DFT results

aqueous-phase substitution reaction [VO2(H2O)4]⁺ + C2H4O2 → [VO2(C2H4O2)(H2O)3]⁺ + H2O, ligand, in any protonation state: acetate; ωB97M-V/SMD//B3LYP-D4 with 12 explicit outer waters (remark: not checked against measurements, and ωB97M-V/SMD's mean absolute error on binding constants is 1.8 log units); log K at 25 °C -0.7; standard-state reaction Gibbs free energy (25 °C) 3.8 kJ/mol
surface reaction Ir(CH2CHCH2)2* → Ir(CH2CHCH2)(CH2CHCH)* + H* on the Si-terminated IrSi(011) surface (axes b < a < c); optB88-vdW//rev-vdW-DF2 (remark: this method puts whole depositions too far uphill); reaction energy relative to isolated adsorbed species, without coadsorbate interactions 0.08 eV
hydroxylated monoclinic HfO2(-111) surface (2.3 terminal OH/nm², 2.3 bridging OH/nm²), N atom (in C6H17HfN2; bonded to 2 C and Hf) of the adsorbed product of the step O-Hf(NEtMe)3* → O-HfH(NEtMe)2* + MeN=CHMe (earlier: Hf(NEtMe)4 binds at O-H and loses NEtMe as HNEtMe), surface concentration Γ = 0.76 nm⁻²; HSE06 ΔSCF on r²SCAN+rVV10 geometries (remark: not checked against measurements; the product may have lower forms); N 1s binding energy shift vs. N bound to 2 C and Hf in gaseous TEMAH -0.25 eV
gallium arsenide (F-43m), ordered alloy with C substituting for 1 of 8 Ga atoms, neutral Ga7CAs8 supercell, space group F-43m, (111)[11-2] shear, all other stress components relaxed; DFT (r2SCAN) (remark: not checked against measurements; earlier instabilities weren't tested); theoretical strength in shear τ_th (first local maximum of the Cauchy stress) 5.29 GPa; shear strain (engineering) at peak stress 28 %; Δτ_ideal/τ_ideal(pure host) -16.8 %
the second transition state in the aqueous cleavage of the Ge-O bond of Ge(OH)3-OSiH3 (a cluster model of SiGe's oxide) by H2PO4⁻, 3 further explicit waters, etchant at 1 mol/L, associative path; at this point: Ge-O breaks and H transfer; ωB97M-V/SMD//B3LYP-D4; Ge(central)–O(leaving) Wiberg index 0.36; IAO partial charge of the central Ge 1.73 e; intrinsic atomic orbital (IAO) charge of the departing oxygen -0.90 e
gaseous Hf(NH2)3(NMe2), name: triamido(dimethylamido)hafnium; ωB97M-V//ωB97X-D3(BJ); cation energy change on optimisation from the neutral molecule's geometry -0.80 eV
Y in place of Hf paired with a vacancy of O at the 180° domain wall on (100) in polar orthorhombic (Pca21) HfO2, with the tetragonal pattern kept and the polar layers in register, charge +1, defect at (0.5, 0, 0.5) and (0.25, -0.25, 0.75) of the non-polar parent's cell, 3-fold O site, one defect per 51 Å² of wall, wall moving with oxygen staying in its cation tetrahedron; r²SCAN+rVV10 (remark: not checked against measurements; depends on the cell's width); energy barrier for moving the defect-free domain wall over the same wall area 0.308 eV
the gas-phase ion-pair formation e⁻ + GeH2(GeH3) → GeH(GeH3)⁺ + H⁻ + e⁻; CCSD(T)//ωB97X-D3(BJ) (remark: not checked against measurements); thermodynamic threshold energy at 0 K 10.05 eV
Si(111) with one F on each top Si atom, etch step F2(g) → F (on a further Si) + F (on its neighbour Si and a further Si), with the surface's Si-Si parted (the first reaction of F2 near the Si-Si back bond of (*Si)2SiF2; once the site has reacted with 1 F2), periodic surface cell, 1.15 nm² in area; r²SCAN+rVV10 (remark: this method missed its lab check on barriers; a lower path may exist; an adsorbed atom starts beneath the surface; another bond may react more easily); intrinsic barrier from the adsorbed state 0.17 eV; E_TS − E_separated reactants 0.04 eV; activation barrier in the reverse direction 5.76 eV; largest cumulative energy rise between any state and a later one on the reaction pathway 0.17 eV
P42/nmc ZrO2 containing 3.12 cation% Y, 3.12 cation% Ga and compensating vacancies on 1.56% of O sites, σ = 0, single SQS configuration, Zr30YGaO63; DFT (r2SCAN) (remark: the same calculation in r2SCAN+rVV10 missed its lab check); energy relative to the polar orthorhombic Pca2_1 phase -2.1 meV per formula unit
monoclinic zirconia, hydrogen in an interstitial position paired with fluorine in an interstitial position, charge +1, C1 symmetry, local vibrational mode: the highest of 2, mainly a stretch of O-H; DFT (r2SCAN); wave number within the harmonic approximation 3581 cm^-1; wavenumber ν̃ in the harmonic approximation for ²H on the defect's H site 2604 cm^-1; harmonic vibrational frequency with ¹⁸O substituted for ¹⁶O at an O site 0.97 Å from the defect H atom 3569 cm^-1
substitutional Zn at a site 1.8 Å below the Ir(100) surface; rev-vdW-DF2 (remark: the real surface reconstructs, unlike this one); height h of Zn above the top atoms of the bare surface -1.91 Å; Zn offset from the lattice site 0.08 Å; distance from the zinc atom to its nearest iridium neighbor 2.67 Å; Bader effective charge of Zn 0.63 e; maximum host-atom displacement 0.05 Å
gaseous MoCl4(OiPr)⁺, singlet, cation of: tetrachloro(isopropoxo)molybdenum; ωB97X-D3(BJ) (remark: the ion is at best metastable); shortest Mo–Cl bond length (central atom to ligand) 2.178 Å; maximum Mo–Cl distance (central atom to ligand) 2.233 Å; molybdenum–oxygen distance 1.758 Å; Cl-Mo-Cl bond angle (min.) 85 °; widest Cl–Mo–Cl angle 123 °; θ_min(Cl–Mo–O) 84 °
the reaction SiI3CH2CHCH2* → SiI2CH2CHCH2* + I* on Si-terminated NiSi2(111); r²SCAN+rVV10//rev-vdW-DF2 (remark: not checked against measurements); reaction energy relative to isolated adsorbed species, without coadsorbate interactions -1.31 eV
freestanding (011)-oriented Hf0.5Zr0.5O2 thin film 8 cation layers thick, cut from the ferroelectric orthorhombic Pca2_1 phase, polar axis along c, alternating Hf and Zr planes, clean surfaces labeled by the as-cut polarization; one-shot HSE06 on r²SCAN+rVV10 orbitals and geometries (remark: not checked against measurements); E(parent bulk) − E(monoclinic P21/c bulk) 66.1 meV per cation
Pca2_1 HfO2:Ca with 3.12% Ca on the cation sublattice and 1.56% compensating plus 1.56% uncompensated V_O on the O sublattice, zero stress, single Hf31CaO62 SQS, homogeneous polarization switching via the tetragonal phase; r²SCAN+rVV10 (remark: not checked against measurements); energy barrier to polarisation reversal, ΔE_b 73.2 meV per formula unit; energy of the switched state referenced to the as-built state, dopants staying on the same sites 26.2 meV per formula unit; half the switched polarization along c 49.6 μC/cm2